perovskite SrTiO$_{3}$:Na,Nb (1 Na_Sr + 1 Nb_Ti per 8 f.u.), SG Cm, 1 SQS cell, unstressed by r²SCAN+rVV10 (remark: not checked against measurements) → average bond length at the Nb sites 1.969 Å, min. Nb bond length 1.913 Å, Nb-site ECoN 5.9, largest deviation of Nb from its ideal lattice site 0.07 Å, largest deviation of O from its ideal lattice site 0.31 Å